r2SCAN run on (0 0 1) Cr2MoGe6 surface (space group C222, No. 21), 6.7 Å thick film (remark: doubtful) finished: workfunction = 4.5 eV